With MACE-MPA-0 (machine-learned potential), we obtain for tetragonal PbTi$_2$Zr$_2$As (I4mm, tetragonal) a bulk modulus B$_0$ of 124 GPa.

With PBEsol, we obtain for orthorhombic As$_2$S$_5$ (Fdd2, orthorhombic) a bulk modulus B$_0$ of 8 GPa.

With PBEsol, we obtain for Na2CuSnCl6 (R3) a bulk modulus B$_0$ of 34 GPa.

With SevenNet-l3i5+D3(BJ) (machine-learned potential), we obtain for tetragonal SnZn$_2$S$_4$ (I$\bar{4}$, tetragonal) a bulk modulus B$_0$ of 45 GPa.

With PBEsol, we obtain for monoclinic Rh$_2$Mn$_2$Ca$_2$As$_3$P (C2, monoclinic) (remark: doubtful: it relaxed to a cell whose proportions differ from the given one's by over 8%) a bulk modulus B$_0$ of 103 GPa.

Calculations on monoclinic HgZn$_2$CdSeTe$_3$ (Cm, monoclinic) with PET-OMAD-S (machine-learned potential) yield a bulk modulus B$_0$ of 46 GPa.

With PBEsol, we obtain for monoclinic PbSrC$_4$N$_4$S$_4$ (C2, monoclinic) a bulk modulus B$_0$ of 28 GPa.

With PBEsol, we obtain for hexagonal AuKI$_2$ (P6$_3$/mmc, hexagonal) a bulk modulus B$_0$ of 7 GPa.

With r2SCAN, we obtain for tetragonal ordered In$_{0.6}$Al$_{0.4}$N (I$\bar{4}$m2, tetragonal) a bulk modulus B$_0$ of 165 GPa.

With PET-OMAD-S+D3(BJ) (machine-learned potential), we obtain for rhombohedral GeHfO$_3$ (R3m, rhombohedral) a bulk modulus B$_0$ of 126 GPa.

Calculations on rhombohedral ordered Cd$_{0.75}$Zn$_{0.25}$Te (R3m, rhombohedral) with PBEsol yield a bulk modulus B$_0$ of 43 GPa.

Calculations on rhombohedral In$_3$BAsSb$_3$ (R3m, rhombohedral) with MACE-MPA-0 (machine-learned potential) yield a bulk modulus B$_0$ of 49 GPa.

Calculations on orthorhombic IrPd$_5$Mo$_2$ (Amm2, orthorhombic) with PBEsol yield a bulk modulus B$_0$ of 257 GPa.

Calculations on PdAu2In (I-4m2) with PBEsol yield a bulk modulus B$_0$ of 155 GPa.

With HSE06, we obtain for tetragonal PtTa (P4/mmm, tetragonal) a bulk modulus B$_0$ of 269 GPa.

With PBEsol, we obtain for rhombohedral ZnRb$_4$Sb$_2$ (R$\bar{3}$m, rhombohedral) a bulk modulus B$_0$ of 12 GPa.